Computed values

PBEsol on HSE06 geometries gives a Ga_Zr center in baddeleyite (zirconium oxide) (charge +2, spin 3/2, about C1 symmetry, nucleus: Zr with 7 O at 2.02 to 2.29 Å, 2.29 Å from the atom with the most spin) (remark: a lower, rearranged state exists) a ⁹¹Zr quadrupole coupling constant CQ of -44.1 MHz and a Voronoi spin population of the atom of -0.020 electrons.